Computed values

CuGaAl [R-3m]
functional: r2SCAN
enthalpy of formation: -0.15 eV atom⁻¹

ThRu2Si2 [I4/mmm]
functional: r2SCAN
enthalpy of formation: -0.99 eV atom⁻¹

CoNiPt2 [P4/mmm]
functional: r2SCAN
enthalpy of formation: -0.14 eV atom⁻¹

CaGaN [P4/nmm]
functional: r2SCAN
enthalpy of formation: -0.86 eV atom⁻¹

HfZr2CTe [Pnma]
functional: r2SCAN
enthalpy of formation: -0.72 eV atom⁻¹

barium oxide [Cmcm]
functional: HSE06+D3
enthalpy of formation: -2.62 eV atom⁻¹
experimental value: BaO (NaCl type, Fm-3m): formation enthalpy -553.5 kJ/mol (298 K)

gallium vanadate [P42/nmc]
functional: r2SCAN
enthalpy of formation: -2.30 eV atom⁻¹

NiHg3Pb [R-3m]
functional: r2SCAN
enthalpy of formation: 0.07 eV atom⁻¹